First-principles data

crystal & space group & system & method & maximum PF/τ at 300 K [×10¹⁰ W/(m K² s)] & maximum PF/τ at 600 K [×10¹⁰ W/(m K² s)] & maximum PF/τ at 900 K [×10¹⁰ W/(m K² s)] \\
\hline
Mg3Hf2TiN6 & C2/m & holes & HSE06 + spin-orbit coupling & 15 & 44 & 73 \\